bare monoclinic HfO2(001), C atom (in C5H7O2; bonded to 3 H and C; one of 2 alike) of reacted acetylacetone (enol) (split into C5H7O2 (on Hf) and H (on O)), coverage 0.95 per nm² by r²SCAN+rVV10 (remark: the surface is metastable, as it has a lower form; other products may be lower) => minimum C–H bond length 1.09 Å, longest C–H bond 1.10 Å, bond distance R(C–C) 1.48 Å, height z (z = 0 at the top heavy atom of the adsorbate-free surface) 2.4 Å
α-cristobalite SiO2(101) with 4.9 Q³ silanols/nm², C atom (in C4H10AlO; bonded to 3 H and Al) of the adsorbed product of the step O-H* + AlMe2(OiPr) → O-AlMe(OiPr)* + CH4, surface coverage 0.61 nm⁻² by r²SCAN+rVV10 (remark: the product may have lower forms) => minimum C–H bond length 1.09 Å, longest C–H bond 1.10 Å, C-Al bond distance 1.94 Å, height z (z = 0 at the top heavy atom of the adsorbate-free surface) 2.3 Å
Ru(0001), with a quarter layer of O in hcp hollows (2×2), C atom (in C6H18N3Ti; bonded to 3 H and N; one of 6 alike) of the adsorbed product of the step Ti(NMe2)4 → Ti(NMe2)3* + NMe2*, coverage 0.99 per nm² by r²SCAN+rVV10 (remark: the product may have lower forms) => minimum C–H bond length 1.09 Å, longest C–H bond 1.10 Å, C-N bond distance 1.44 Å, height z (z = 0 at the top heavy atom of the adsorbate-free surface) 4.4 Å